First-principles data

| formula | case | theory | remark | result |
|---|---|---|---|---|
| clean Ru(0001) surface | reaction Ru(tmm)(CO)3 → Ru(tmm)(CO)3* (between the inhibitors; Ru(tmm)(CO)3 = tricarbonyl(trimethylenemethane)ruthenium) at a full inhibitor layer of 1,2,4-triazole (bound by triazole → C2H3N3*; 3.8 per nm²), less one molecule per cell,, A = 1.57 nm² per cell | optB88-vdW//r2SCAN+rVV10 | not checked against measurements; the inhibitors move aside, over an unknown barrier; the top may be a constrained point on the way into the layer | ETS − E(separated reactants) -0.40 eV; transition-state energy relative to the adsorbed state 0.52 eV |
| non-crystalline SiO₂ with 4.1 surface OH groups per square nanometer | reaction O-H* + RuCp2 → O-Ru(C5H5)* + CpH (RuCp2 = bis(cyclopentadienyl)ruthenium) at a full inhibitor layer of trimethoxy(propyl)silane (bound by Si(nPr)(OMe)3 + H* → SiC5H13O2* + CH4O; 2.8 per nm²), A = 1.45 nm² per cell | optB88-vdW//r2SCAN+rVV10 | not checked against measurements; from a constrained structure, not a true saddle; one patch of a glass that a learned potential made; the slab has a lower form | ETS − E(separated reactants) 4.83 eV; transition-state energy relative to the adsorbed state 5.53 eV; change in transition-state energy due to the inhibitor (inhibited − uninhibited, most favorable site on each) 4.58 eV |
| clean W(110) surface | reaction [C2H6N]* + Hf(OiPr)4 → OiPr* + [C2H6N]Hf(OiPr)3 (Hf(OiPr)4 = tetraisopropoxohafnium) at a full inhibitor layer of bis(dimethylamino)dimethylsilane (bound by SiMe2(NMe2)2 → SiC4H12N* + C2H6N*; 1.3 per nm²), A = 1.48 nm² per cell | optB88-vdW//r2SCAN+rVV10 | not checked against measurements; from a constrained structure, not a true saddle | ETS − E(separated reactants) 0.98 eV; transition-state energy relative to the adsorbed state 2.19 eV |
| clean (100)-oriented TiN surface | reaction MoCp2H2 → C10H11Mo* + H* (by C-H scission, with the H going to the surface's N; MoCp2H2 = bis(cyclopentadienyl)dihydridomolybdenum), A = 1.16 nm² per cell | RPBE//r2SCAN+rVV10 | r2SCAN+rVV10 missed its lab check on barriers; a higher saddle may lie on the way; crowded by its periodic images | ETS − E(separated reactants) 1.74 eV |
| porous organosilicate glass (SiCOH) with a CH3:Si ratio of 2:3 (Si₂₇C₁₈O₄₅H₅₄ model) | reaction Si-CH3 + H2O → Si-OH + CH4 of one molecule with one Si-CH3 bond, for one representative 1.84 Å Si–C bond, attacked Si coordinated by 3 O and 1 C, leaving C by 3 H and 1 Si, at 110°, 111° and 111° to the breaking bond | rev-vdW-DF2 on r2SCAN+rVV10 geometries | barely checked against measurements; the glass is a bond-switching model; probably about 0.2 eV too low, to judge by coupled cluster on molecules | reaction barrier measured from the free molecule and the empty glass 1.80 eV; ΔE‡ relative to the molecule's lowest minimum beside the bond 2.24 eV |
| clean Mo(110) surface | reaction TaCl5 → TaCl4* + Cl* at a full inhibitor layer of aniline (bound by aniline → C6H6N* + ½ H2; 2.6 per nm²), less one molecule per cell,, A = 1.54 nm² per cell | rev-vdW-DF2//r2SCAN+rVV10 | not checked against measurements | ETS − E(separated reactants) -2.72 eV; transition-state energy relative to the adsorbed state 0.73 eV; energy change of reaction from isolated reactants to adsorbed products -2.98 eV |
| amorphous Al2O3 with 7.2 OH per nm² | reaction O-H* + HfCp2Me2 → O-Hf(C5H5)Me2* + CpH (HfCp2Me2 = bis(cyclopentadienyl)dimethylhafnium), 1.11 nm² cell | optB88-vdW//r2SCAN+rVV10 | r2SCAN+rVV10 missed its lab check on barriers; a lower path may exist; one patch of a glass that a learned potential made; the slab has a lower form | ETS − E(separated reactants) -0.41 eV |
| non-crystalline Si₃N₄ with 4.3 surface NH₂ and 4.3 surface NH per square nanometer | reaction N-H* + Ru(EtCp)2 → N-Ru(EtCp)* + EtCpH (Ru(EtCp)2 = bis(ethylcyclopentadienyl)ruthenium) at a full inhibitor layer of acetic acid (bound by AcOH + NH2* → C2H3O2* + NH3; 4.3 per nm²), A = 1.16 nm² per cell | r2SCAN+rVV10 | not checked against measurements; a spectator ligand has slipped on or left its metal; its edge-sharing tetrahedra may be unusually reactive; one patch of a glass that a learned potential made; the slab has a lower form | ETS − E(separated reactants) 2.22 eV; transition-state energy relative to the adsorbed state 3.08 eV; change in transition-state energy due to the inhibitor (inhibited − uninhibited, most favorable site on each) 0.61 eV |
| Cu₂O(100) model of the Cu native oxide, with 5.6 bridging OH sites per nm² | reaction O-H* + Ru(tmm)(CO)3 → O-Ru(CO)3(tmm·H)* (Ru(tmm)(CO)3 = tricarbonyl(trimethylenemethane)ruthenium) at a full inhibitor layer of aniline (bound by aniline + OH* → C6H6N* + H2O; 4.2 per nm²), less one molecule per cell,, A = 1.43 nm² per cell | rev-vdW-DF2//r2SCAN+rVV10 | not checked against measurements; from a constrained structure, not a true saddle | ETS − E(separated reactants) 1.46 eV; transition-state energy relative to the adsorbed state 1.95 eV; change in transition-state energy due to the inhibitor (inhibited − uninhibited, most favorable site on each) 1.06 eV |
| non-crystalline HfO₂ with 6.7 surface OH groups per square nanometer | reaction O-[C4H12NSi]* + Hf(NMe2)4 → O-Hf(NMe2)3* + [C4H12NSi]NMe2 (Hf(NMe2)4 = tetrakis(dimethylamido)hafnium) at a full inhibitor layer of bis(dimethylamino)dimethylsilane (bound by SiMe2(NMe2)2 + H* → SiC4H12N* + C2H7N; 1.7 per nm²), A = 1.19 nm² per cell | r2SCAN+rVV10 | not checked against measurements; a higher saddle may lie on the way; an unconfirmed saddle; one patch of a glass that a learned potential made; other bonds change too | ETS − E(separated reactants) 0.84 eV; transition-state energy relative to the adsorbed state 1.74 eV |
| bare Cu(111) | reaction Zr(NMe2)4 → C8H23N4Zr* + H* (by C-H scission; Zr(NMe2)4 = tetrakis(dimethylamido)zirconium) at a full inhibitor layer of butanethiol (bound by BuSH → C4H9S* + ½ H2; 6.1 per nm²), less one molecule per cell,, 1.48 nm² cell | rev-vdW-DF2//r2SCAN+rVV10 | not checked against measurements | ETS − E(separated reactants) 2.22 eV; transition-state energy relative to the adsorbed state 2.76 eV; change in transition-state energy due to the inhibitor (inhibited − uninhibited, most favorable site on each) 2.90 eV |